DFT results

Compound, System, Functional, Remark, Initial-state ΔBE(O 1s) vs. the O mean in the defect-free film [eV], Defect-induced initial-state shift in the O 1s binding energy of the same atom [eV]
a-InGaZnO (In:Ga:Zn = 1:3:6), "O atom (bonded to 1 In, 1 Ga and 2 Zn; 3.47 Å from the defect) (the lower in shift of 2 such) at an O vacancy with one H 3.6 Å away (charge -1; as H on metal; the missing O was bonded to 4 Zn; the metals nearest to the vacant site are Zn at 1.6 Å, In at 1.6 Å, Zn at 1.9 Å, Zn at 3.3 Å and Zn at 3.5 Å)", DFT-r2SCAN, "not checked against measurements; a learned potential made the glass; metals trap two of the electrons, and in HSE06 such forms are almost never as stable as charge +1; without the cell's charged background, about 0.2 eV higher per unit of positive charge; with the core hole its sign may differ", 0.23, 0.12
amorphous In-Ga oxide (In:Ga = 1:5), "O atom (bonded to 3 Ga; 3.23 Å from the defect) at an O vacancy (charge +2; the missing O was bonded to 1 In and 2 Ga; nearest metals Ga at 1.9 Å, In at 2.2 Å, Ga at 2.3 Å, Ga at 3.2 Å and Ga at 3.3 Å)", DFT-r2SCAN, "not checked against measurements; a learned potential made the glass; without the cell's charged background, about 0.2 eV higher per unit of positive charge; with the core hole its sign may differ", -0.10, -0.06